First-principles data

According to r²SCAN, Mn_Mo at the (114)[1-10] symmetric tilt grain boundary in C11b MoSi2 (most favorable segregation site, 1 solute per 0.81 nm²) has a nearest Si neighbour distance from the Mn solute of 2.38 Å, a nearest Mo neighbour distance from the Mn solute of 3.06 Å, an atoms-in-molecules (AIM) charge of the Mn solute atom of 0.20 e, an on-site moment of the Mn solute by Hirshfeld population analysis of 1.94 μ_B and a V_Vor(Mn solute) of 13.5 Å3.